Simulation summary

crystal; space group; case; theory; remark; result; experiment
rhombohedral CSi3; R3m, No. 160; (11-20) facet, 9.9 Å film; Tersoff (force field); -; surface formation energy 0.85 J m-2; -
rhombohedral CdMnS2; R3m, No. 160; (11-20) facet, 4.1 Å film; HSE06; not the ground state; computed band gap 2.38 eV; bulk Mn0.5Cd0.5S (alloy): optical gap 2.24 eV (powder, direct-gap plot, (αhν)^2, diffuse reflectance Tauc plot)